Simulation summary

formula, symmetry, case, theory, remark, result, experimental value
tetragonal ordered Mg0.5Cd0.5SiP2, No. 82, "Hg-for-Cd substitution, 1 out of 4", hybrid DFT (HSE06), doubtful: it includes the strain energy of another functional's geometry, energy of substitution 0.54 eV, -
ordered W0.5Mo0.5S1.5Se0.5, -, "As-for-S substitution (site 2 of 3) in a sheet, x_As = 8.33%", hybrid DFT (HSE06), doubtful, net spin magnetic moment per cell 0.000 Bohr magnetons; largest local magnetic moment (spin contribution) 0.000 Bohr magnetons, -
hexagonal UPdSn intermetallic, No. 194, "(10-10) face, 12.8 Å thick film", DFT-PBEsol, -, computed energy band gap 0.00 eV, "bulk UPdSn (CaIn2 type, P63/mmc): band gap 0 eV (a metal, no gap)"
tetragonal MoOBr4, No. 79, "N-for-O substitution, 1 out of 5", PBEsol+DMFT, -, maximum long-time d-shell magnetic moment in the paramagnetic phase 0.066 Bohr magnetons; largest instantaneous d-shell magnetic moment 1.702 Bohr magnetons, -
orthorhombic rubidium thallium gold iodide (RbTlAu2I4), No. 23, -, PET-MAD-S 1.6 (machine-learned potential), -, volume 40.0 Å³/atom, -
orthorhombic La5Ru2Sn intermetallic, No. 69, "Y-for-La substitution (4-fold site), 1 out of 20", DFT (r2SCAN), -, electronic DOS in a window of about ±0.4 eV centered on the Fermi energy 0.842 states/eV per atom, -
tetragonal lithium zinc gallium sulfide (LiZn2GaS4), No. 121, "Cd-for-Zn substitution, 1 out of 8", PET-MAD-S 1.6 (machine-learned potential), -, energy of substitution 0.48 eV, -
monoclinic calcium manganese fluoride (CaMnF6), No. 12, -, r2SCAN+rVV10, doubtful: it relaxed to a cell whose proportions differ from the given one's by over 8%, largest local magnetic moment (spin contribution) 2.560 Bohr magnetons, -
orthorhombic Cu14ZnSn intermetallic, No. 38, "neutral Cu-site vacancy (site 1 of 7), relative to the pure elements, supercell of 48 atoms", MACE-MPA-0 (machine-learned potential), -, ΔEf 1.16 eV, -
tetragonal titanium telluride (Ti5Te4), No. 87, "Hf-for-Ti substitution (7-fold site), 1 out of 15", TM, doubtful: it includes the strain energy of another functional's geometry, energy of substitution 0.17 eV, -
tetragonal magnesium nickel phosphide (MgNi2P2), No. 139, -, SCAN+rVV10, -, electronic DOS in a window of about ±0.4 eV centered on the Fermi energy 0.413 states/eV per atom, -
tetragonal SrCa2Au3 intermetallic, No. 123, "(110) face, 12.9 Å thick film", HISS, doubtful: it includes the strain energy of another functional's geometry, γ_surf 0.58 J/m², -
trigonal tantalum tin sulfide (TaSn3S8), No. 164, -, DFT (LDA), -, electronic DOS in a window of about ±0.4 eV centered on the Fermi energy 0.192 states/eV per atom, -
monoclinic ordered W0.75Mo0.25S1.25Te0.75, No. 6, "neutral S-site vacancy (site 5 of 5), relative to the pure elements, supercell of 24 atoms", optB88-vdW, doubtful: it includes the strain energy of another functional's geometry, ΔEf 3.87 eV, -
rhombohedral ordered Cs0.5Rb0.5BrF6, No. 166, -, DFT-PBEsol, -, "energy of mixing ΔE_mix (reference states: CsBrF6 and RbBrF6, both in space group R-3m) 0.936 meV atom⁻¹", -
Pd2Au5Ag2, C2/m, "(100) surface, 8.5 Å film", DFT (r2SCAN), doubtful, work function 4.82 eV, -
Ca4Sn2N, I41/amd, "P substituting for N, 1 in 4", DFT (LDA), -, electronic DOS in a window of about ±0.4 eV centered on the Fermi energy 0.477 states/eV per atom, -
orthorhombic calcium magnesium sulfide (Ca4MgS5), No. 71, -, hybrid DFT (HSE06), -, computed energy band gap 3.54 eV, -
tetragonal Sc4IrZn3 intermetallic, No. 123, "W-for-Sc substitution, 1 out of 16", PET-OMAD-S (machine-learned potential), -, energy of substitution 2.42 eV, -
rhombohedral La2Y3 intermetallic, No. 166, -, DFT (r2SCAN), -, electronic DOS in a window of about ±0.2 eV centered on the Fermi energy 1.239 states/eV per atom, -
CdHg5S6, P1, "Bi substituting for Cd, 1 in 4", r2SCAN+D4, -, computed largest spacing between adjacent energy levels near the Fermi level 1.501 eV; computed HOMO-LUMO energy gap ΔEHL 0.000 eV, -
tetragonal TaAu5 intermetallic, No. 123, "(110) face, 8.2 Å thick film", hybrid DFT (HSE06), -, computed energy band gap 0.00 eV, -
CsRbInBiI6, R3, -, DFT (LDA), -, CBM effective mass 0.16 m0, -
La5PAs4, Immm, "(010) surface, 12.2 Å film", HISS, doubtful: this k-mesh is coarse for a metal, valence band maximum below the vacuum level 4.05 eV, -